Calculated properties

Within TASK, an O vacancy near the interface of amorphous SiO2 on amorphous InGaZnO4 (model 2) (0.4 Å into the amorphous SiO2 from interface 1) (remark: one site in one model; includes a wider rearrangement of the stack; the same calculation in HSE06 missed its lab check) is found to have a transition level above valence band of amorphous InGaZnO4 (+2/0) of 0.81 eV. an O vacancy with 2 of its neighboring O swapped for 2 N, near the a-Al2O3/a-InGaZnO4 interface (within non-crystalline Al2O3, 1.2 Å from interface no. 1) was studied in DFT-HSE06 (remark: one site in one model; a metastable level; the glass itself may hold the carrier; the defect moves or rebonds away from this site; includes a wider rearrangement of the stack; an unsure charge correction; this method missed its lab check), where its transition level above valence band of amorphous InGaZnO4 (+3/+2) equals 1.76 eV.